Simulation summary

According to DFT-r2SCAN, an O atom (bonded to 2 Ga and 2 Zn; 2.43 Å from the defect) at an O vacancy (charge +2; the missing O was bonded to 4 Zn; nearest metals Zn at 2.3 Å, Zn at 2.5 Å, Zn at 2.7 Å, Zn at 2.7 Å and Ga at 3.3 Å) in a-Ga-Zn-O (cation ratio Ga:Zn = 1:1) (remark: such values missed their lab check; a learned potential made the glass) has a nuclear quadrupole coupling constant C_Q of ¹⁷O of 2.90 MHz and a quadrupolar asymmetry of 0.40.
At the LAK on r2SCAN geometries level, an O atom (bonded to 3 Ga; 3.10 Å from the defect) at interstitial H (charge -1; as a hydroxyl; nearest metals Ga at 2.4 Å, Zn at 2.5 Å, Zn at 3.1 Å, Ga at 3.1 Å and Zn at 3.2 Å) in a-Ga-Zn-O (cation ratio Ga:Zn = 2:1) (remark: such values missed their lab check; a learned potential made the glass; it may ionize in a larger cell; metals trap two of the electrons) shows a nuclear quadrupole coupling constant C_Q of ¹⁷O of 6.40 MHz.
According to DFT-r2SCAN, an O atom (bonded to 2 Ga and 2 Zn; 3.45 Å from the defect) at interstitial H (charge +1; as a hydroxyl; nearest metals Ga at 2.4 Å, Zn at 2.5 Å, In at 2.6 Å, In at 2.8 Å and Zn at 3.4 Å) in amorphous indium gallium zinc oxide with an atomic ratio of In:Ga:Zn = 1:4:1 (remark: such values missed their lab check; a learned potential made the glass; the sign means little, as η is near 1) has a nuclear quadrupole coupling constant C_Q of ¹⁷O of 4.39 MHz and a quadrupolar asymmetry of 0.95.
According to LAK on r2SCAN geometries, an O atom (bonded to 1 In and 2 Ga; 2.79 Å from the defect) at an O vacancy with one H 2.7 Å away (charge -1; as H on metal; the missing O was bonded to 1 In, 1 Ga and 1 Zn; the metals nearest to the vacant site are In at 1.3 Å, Ga at 1.6 Å, Zn at 2.7 Å, In at 3.1 Å and Ga at 3.4 Å) in non-crystalline InGaZnO4 formed by cooling at 270 kelvin per picosecond (remark: such values missed their lab check; a learned potential made the glass; metals trap two of the electrons, and in HSE06 such forms are almost never as stable as charge +1) has a nuclear quadrupole coupling constant C_Q of ¹⁷O of 5.87 MHz.
At the LAK on r2SCAN geometries level, an O atom (bonded to 3 In; 3.72 Å from the defect) at two interstitial H from a split H2 (charge 0; as one H on metal and a hydroxyl; the metals nearest to either H are Zn at 1.6 Å, Zn at 2.4 Å, In at 2.5 Å, Zn at 2.6 Å and In at 2.7 Å) in a-In-Zn-O (cation ratio In:Zn = 2:1) (remark: such values missed their lab check; a learned potential made the glass) shows a nuclear quadrupole coupling constant C_Q of ¹⁷O of 5.09 MHz.
According to HSE06 on r2SCAN geometries, an O atom (bonded to 2 In and 2 Zn; 3.81 Å from the defect) at an O vacancy with one H 2.9 Å away (charge -1; as H on metal; the missing O was bonded to 1 In and 3 Zn; the metals nearest to the vacant site are Zn at 1.5 Å, Zn at 1.6 Å, Zn at 1.9 Å, In at 2.7 Å and In at 2.9 Å) in a-In-Zn-O (cation ratio In:Zn = 1:2) (remark: such values missed their lab check; a learned potential made the glass; metals trap two of the electrons, and in HSE06 such forms are almost never as stable as charge +1) has a nuclear quadrupole coupling constant C_Q of ¹⁷O of -2.55 MHz.
According to LAK on r2SCAN geometries, an O atom (bonded to 2 In, 1 Ga and 1 Zn at 1.97 to 2.41 Å) in amorphous indium gallium zinc oxide with an atomic ratio of In:Ga:Zn = 2:3:1 (defect-free, melt-quenched sample 4) (remark: such values missed their lab check; a learned potential made the glass) has a nuclear quadrupole coupling constant C_Q of ¹⁷O of 5.19 MHz.
At the r2SCAN with semicore states level, an O atom (bonded to 1 In and 3 Zn at 1.95 to 2.25 Å) in amorphous indium gallium zinc oxide with an atomic ratio of In:Ga:Zn = 3:2:1 (defect-free, melt-quenched sample 7) (remark: such values missed their lab check; a learned potential made the glass; the sign means little, as η is near 1) shows a nuclear quadrupole coupling constant C_Q of ¹⁷O of -2.03 MHz.
According to LAK on r2SCAN geometries, an O atom (bonded to 2 In and 1 Ga; 3.65 Å from the defect) at an O vacancy holding two H (charge +2; as one H on metal and a hydroxyl; the missing O was bonded to 2 In and 1 Ga; nearest metals Ga at 1.8 Å, In at 2.3 Å, In at 2.9 Å, In at 3.7 Å and Ga at 3.7 Å) in a-In-Ga-O (cation ratio In:Ga = 1:1) (remark: such values missed their lab check; a learned potential made the glass) has a nuclear quadrupole coupling constant C_Q of ¹⁷O of 4.74 MHz.
At the DFT-r2SCAN level, an O atom (neighbours Zn at 2.05 Å (which has 4 O), In at 2.11 Å (4 O), Zn at 2.14 Å (5 O), Zn at 2.14 Å (5 O); 2.36 Å from the defect) at an O vacancy with one H 4.6 Å away (charge -1; as H on metal; the missing O was bonded to 3 In and 1 Zn; the metals nearest to the vacant site are In at 1.7 Å, In at 2.3 Å, In at 2.5 Å, In at 2.5 Å and Zn at 3.5 Å) in a-In-Zn-O (cation ratio In:Zn = 1:1) (remark: such values missed their lab check; a learned potential made the glass; it may ionize in a larger cell; metals trap two of the electrons, and in HSE06 such forms are almost never as stable as charge +1) shows a nuclear quadrupole coupling constant C_Q of ¹⁷O of -3.38 MHz and a quadrupolar asymmetry of 0.71.
At the r2SCAN with semicore states level, an O atom (bonded to 3 Ga at 1.84 to 1.89 Å) in a-In-Ga-O (cation ratio In:Ga = 1:2) (defect-free, melt-quenched sample 3) (remark: such values missed their lab check; a learned potential made the glass) shows a nuclear quadrupole coupling constant C_Q of ¹⁷O of 6.48 MHz.
According to DFT-r2SCAN, an O atom (bonded to 2 Ga and 1 Zn; 2.72 Å from the defect) at interstitial H (charge -1; as a hydroxyl; nearest metals Ga at 2.4 Å, Ga at 2.5 Å, Ga at 2.6 Å, Ga at 3.1 Å and Ga at 3.2 Å) in a-Ga-Zn-O (cation ratio Ga:Zn = 5:1) (remark: such values missed their lab check; a learned potential made the glass; metals trap two of the electrons; includes a lasting rearrangement of the glass) has a nuclear quadrupole coupling constant C_Q of ¹⁷O of -5.30 MHz and a quadrupolar asymmetry of 0.87.
According to LAK on r2SCAN geometries, an O atom (bonded to 2 In and 1 Ga; 2.74 Å from the defect) at an O vacancy with one H 4.4 Å away (charge +1; as H on metal; the missing O was bonded to 1 In and 2 Ga; the metals nearest to the vacant site are Ga at 2.1 Å, Ga at 2.5 Å, In at 2.7 Å, In at 3.1 Å and Ga at 3.2 Å) in a-In-Ga-O (cation ratio In:Ga = 2:1) (remark: such values missed their lab check; a learned potential made the glass) has a nuclear quadrupole coupling constant C_Q of ¹⁷O of 5.31 MHz.
At the LAK on r2SCAN geometries level, an O atom (bonded to 2 In and 1 Ga; 2.59 Å from the defect) at an O vacancy holding one H (charge -1; as H on metal; the missing O was bonded to 1 In and 2 Ga; nearest metals Ga at 1.3 Å, Ga at 2.0 Å, In at 2.2 Å, Ga at 3.5 Å and Ga at 3.6 Å) in amorphous In-Ga oxide (In:Ga = 1:5) (remark: such values missed their lab check; a learned potential made the glass; metals trap two of the electrons, and in HSE06 such forms are almost never as stable as charge +1) shows a nuclear quadrupole coupling constant C_Q of ¹⁷O of 4.87 MHz.
At the r2SCAN with semicore states level, an O atom (bonded to 4 In at 2.13 to 2.26 Å) in a-In-Zn-O (cation ratio In:Zn = 5:1) (defect-free, melt-quenched sample 3) (remark: such values missed their lab check; a learned potential made the glass) shows a nuclear quadrupole coupling constant C_Q of ¹⁷O of 2.52 MHz.
At the LAK on r2SCAN geometries level, an O atom (bonded to 3 Ga at 1.83 to 2.04 Å) in Ga2O3 in the amorphous state (defect-free, melt-quenched sample 8) (remark: such values missed their lab check; a learned potential made the glass) shows a nuclear quadrupole coupling constant C_Q of ¹⁷O of 5.05 MHz.
According to HSE06 on r2SCAN geometries, an O atom (bonded to 2 In and 1 Ga; 2.80 Å from the defect) at an O vacancy holding two H (charge +2; as one H on metal and a hydroxyl; the missing O was bonded to 2 In and 2 Ga; nearest metals Ga at 1.8 Å, In at 2.4 Å, Ga at 2.4 Å, In at 2.4 Å and Ga at 3.4 Å) in a-In-Ga-O (cation ratio In:Ga = 3:1) (remark: such values missed their lab check; a learned potential made the glass) has a nuclear quadrupole coupling constant C_Q of ¹⁷O of 5.07 MHz.
At the r2SCAN with semicore states level, an O atom (bonded to 2 In, 1 Ga and 1 Zn at 1.97 to 2.40 Å) in amorphous indium gallium zinc oxide with an atomic ratio of In:Ga:Zn = 2:1:2 (defect-free, melt-quenched sample 5) (remark: such values missed their lab check; a learned potential made the glass) shows a nuclear quadrupole coupling constant C_Q of ¹⁷O of 2.47 MHz.
At the HSE06 on r2SCAN geometries level, an O atom (bonded to 1 Ga and 3 Zn; to 1 Ga and 2 Zn without the defect; 3.72 Å from the defect) at interstitial H (charge -1; as a hydroxyl; nearest metals Zn at 2.4 Å, Zn at 2.5 Å, Zn at 2.6 Å, Zn at 2.6 Å and Zn at 2.8 Å) in amorphous Ga-Zn oxide (Ga:Zn = 1:5) (remark: such values missed their lab check; a learned potential made the glass; it may ionize in a larger cell; metals trap two of the electrons, and in HSE06 such forms are almost never as stable as charge +1; includes a lasting rearrangement of the glass) shows a nuclear quadrupole coupling constant C_Q of ¹⁷O of 3.06 MHz.
According to r2SCAN with semicore states, an O atom (bonded to 3 In and 1 Ga at 1.91 to 2.30 Å) in amorphous indium gallium zinc oxide with an atomic ratio of In:Ga:Zn = 10:1:1 (defect-free, melt-quenched sample 6) (remark: such values missed their lab check; a learned potential made the glass) has a nuclear quadrupole coupling constant C_Q of ¹⁷O of 3.35 MHz.
At the LAK on r2SCAN geometries level, an O atom (bonded to 4 In; 3.62 Å from the defect) at an O vacancy holding one H (charge +1; as H on metal; the missing O was bonded to 1 In and 2 Zn; nearest metals Zn at 1.8 Å, In at 2.0 Å, Zn at 2.6 Å, Zn at 3.4 Å and Zn at 3.4 Å) in amorphous indium gallium zinc oxide with an atomic ratio of In:Ga:Zn = 2:1:3 (remark: such values missed their lab check; a learned potential made the glass) shows a nuclear quadrupole coupling constant C_Q of ¹⁷O of -3.18 MHz.